Q: What does r²SCAN+rVV10 give for C24H23BrO3 (P1)?
A: The electron band mass is 10.00 m0.

Q: What does r²SCAN+rVV10 give for ordered CdTe0.5S0.5 (P3m1, no. 156)?
A: The formation enthalpy is -0.60 eV/atom.

Q: What does r2SCAN meta-GGA give for CoPd2Pt5 (Fmmm, no. 69)?
A: The shortest Pt–Pt bond length is 2.72 Å, the NN Co–Pt separation is 2.74 Å and the shortest Pd–Pd bond length is 2.75 Å.

Q: What does r2SCAN meta-GGA give for Am(BF4)2 (C2/m)?
A: The mean atomic volume is 11.8 Å³/atom.

Task: estimate the r²SCAN+U+rVV10 result for CoRe2O8·4H2O (P-1).
Answer: electron density-of-states effective mass 7.1 m0, effective conduction band density of states (300 K) 4.8e+20 cm^-3, energy offset of the next same-spin conduction band 0.03 eV, energy offset to the CBM of the other spin channel 0.03 eV, density of states effective mass of holes 17 m0 and effective valence band density of states (300 K) 1.7e+21 cm^-3

Q: What does r²SCAN+rVV10 give for Er6NiI10 (P-1) (remark: 4f levels left out)?
A: The energy above the convex hull is 0.0 meV atom⁻¹, the theoretical density is 6.48 g/cm3 and the formation energy with SOC is -1.367 eV/atom.

Task: estimate the r²SCAN+U result for Ra2TaMoO6 (Fm-3m, no. 225).
Answer: energy above the convex hull 0.0 meV atom⁻¹, theoretical density 9.50 g/cm3 and formation energy with SOC -3.011 eV/atom

Q: What does r²SCAN shifted to the HSE06 gap give for CaLa2F8 (C2/m, no. 12)?
A: The 589 nm refractive index along an indicatrix axis inclined at 42° to a is 1.55, the refractive index for 589 nm light polarised parallel to the b-axis is 1.57 and the index of refraction at 589 nm for light polarized 20° from the c-axis is 1.57.

Q: What does HSE06 hybrid DFT give for La2AgF8 (C2/m)?
A: The computed direct band gap is 3.18 eV.

Task: estimate the r2SCAN meta-GGA result for YAgSeS (P21, no. 4).
Answer: electron effective mass at 16° from the a axis 0.39 m0 and electron mass transverse to that direction 0.55 m0

Q: What does r²SCAN+rVV10 give for BaAc2I8 (C2/m, no. 12)?
A: The mean atomic volume is 44.1 Å³/atom.

Task: estimate the r2SCAN meta-GGA result for InGaSn3 (P21/m).
Answer: colour parameter L* 92, CIE 1976 a* coordinate 0.00, b* coordinate in CIELAB colour space 0.00 and C* (CIELAB color) 0.00

Q: What does r2SCAN meta-GGA give for SrCa2Si6 (C2/m) (remark: metallic, and in good metals electrons carry most of the heat)?
A: The bulk/shear modulus ratio is 1.63, the longitudinal acoustic velocity is 6.42 km/s, the transverse acoustic velocity is 3.72 km/s, the mean sound speed is 4.13 km/s, the Debye characteristic temperature is 438 K and the κph,min is 0.98 W/m-K.

Q: What does r2SCAN meta-GGA give for Zr2PdAu (P4/mmm, no. 123)?
A: The reflectance dip wavelength is 390 nm and the reflectance at the local minimum of the reflection spectrum is 33 %.

Q: What does r2SCAN meta-GGA give for YbB6 (Pm-3m, no. 221)?
A: The mean Yb Bader volume is 15.4 Å3 and the mean B Bader volume is 9.0 Å3.

Task: estimate the r2SCAN meta-GGA result for ScPtCuAl (F-43m, no. 216).
Answer: colour parameter L* 75, CIE 1976 a* coordinate 12, b* coordinate in CIELAB colour space 17 and C* (CIELAB color) 21

Q: What does r2SCAN meta-GGA give for Pd6PtGe (Cmmm, no. 65)?
A: The absorptive part of the interband relative permittivity at 3 eV is 13 and the absorptive part of the interband relative permittivity at 5 eV is 5.7.

Q: What does r2SCAN meta-GGA give for RbRa2BiO5 (Immm, no. 71)?
A: The effective hole mass along the crystallographic c axis is 2.5 m0, the hole effective mass along the a axis is 2.7 m0 and the m*h,b is 6.4 m0.

Task: estimate the r²SCAN+rVV10 result for AgSb (Cmcm).
Answer: bare Drude plasma energy 7.16 eV, minimum Drude plasma frequency over polarization directions 5.36 eV, lowest plasmon energy 12.34 eV, plasmonic quality factor −ε1/ε2 at 633 nm 0.50, solar absorptance of an opaque sample 25 % and light transmittance τv of a 10 nm layer 23 %

Q: What does r²SCAN+rVV10 shifted to the HSE06 gap give for C2H8Cl2MnN4O2 (Iba2)?
A: The refractive index for 589 nm light polarised parallel to the a-axis is 1.67, the refractive index for 589 nm light polarised parallel to the b-axis is 1.65 and the refractive index for 589 nm light polarised parallel to the c-axis is 1.60.

Q: What does r2SCAN meta-GGA give for Sc4CSe2S (P2/m)?
A: The absorption cross section per particle volume (C_abs/V) for a small sphere immersed in water, 400 to 700 nm is 14 μm²/μm³ and the absorption cross section per particle volume (C_abs/V) for a small sphere immersed in water, 700 to 1350 nm is 13 μm²/μm³.

Q: What does r2SCAN meta-GGA give for ZrNb2B4 (Immm, no. 71)?
A: The ⟨ε2^inter⟩ (800–2500 nm) is 37.

Q: What does r2SCAN meta-GGA give for YPt2ZnGa (I-4m2, no. 119)?
A: The colour parameter L* is 79, the CIE 1976 a* coordinate is 11, the b* coordinate in CIELAB colour space is 16 and the C* (CIELAB color) is 19.

Q: What does r²SCAN shifted to the HSE06 gap give for LiAgCu2Cl4 (I-42m, no. 121)?
A: The refractive index perpendicular to the c axis at 589 nm is 1.91 and the refractive index for 589 nm light polarised parallel to the c-axis is 1.87.